First-principles data

compound & case & functional & remark & Ru 3d5/2 core-electron binding energy (CEBE) from E$_F$ on a scale anchored to one measured line [eV] & Ru 3d5/2 relative binding energy (substrate line set to zero) [eV] & Ru 3d5/2 XPS shift due to initial-state effects, measured from the substrate's own peak [eV] & final-state term of ΔE$_B$(Ru 3d5/2) relative to the substrate peak [eV] \\
\hline
H/Ru(0001) (1 ML, fcc hollow) & surface Ru atom (bonded to 2 H and 9 Ru, and to Al of the adsorbate; level with the adsorbate-free surface's top heavy atom; one of 2 alike) beside reacted AlMe2(OiPr) (split into C4H10AlO (on Ru) and CH4 (with H from the slab, with no bond to the surface)), surface concentration Γ = 0.99 nm⁻² & r2SCAN ΔSCF on r2SCAN+rVV10 geometries & its lab check passed, but had no case like this; other products may be lower & 279.66 & -0.33 & -0.34 & 0.01 \\